Calculated properties

Compound, Symmetry, Case, Method, Remark, Result
ordered Mg0.5Zn0.5Se, "P-4m2, No. 115", [100]–[001] shear strain: +0.75%, PBEsol+D3(BJ), -, total energy per atom referenced to zero strain 0.101 meV/atom; shear component of the stress tensor 0.190 GPa
AlLi3P2, "Ibam, No. 72", -, r²SCAN, -, enthalpy of formation -0.8 eV per atom
MgZn3S3Te, Pmn21, -, r²SCAN+D4, -, lowest zone-center optical phonon frequency (negative if imaginary) 55.32 1/cm; direction-averaged optical dielectric constant 5.513; long-wavelength refractive index n_∞ averaged over polarisation directions 2.348
Cl4GaIn2Na, "P2/m, No. 10", -, MACE-MPA-0 (machine-learned potential), without LO-TO splitting, top zone-centre optical mode 145 1/cm
C4Cr, "P4/mnc, No. 128", -, PET-OMat-S (machine-learned potential), -, K_0 124 GPa
Ge4MoV, "C2/m, No. 12", -, optB88-vdW, -, average volume per atom 16 Å3/atom
CHfNTi2, "Imm2, No. 44", -, PBEsol, -, average volume per atom 12 Å3/atom
InGa5P3Bi3, P3m1, -, WC, -, density of states within about 0.4 eV of the Fermi energy 0.183 states/eV per atom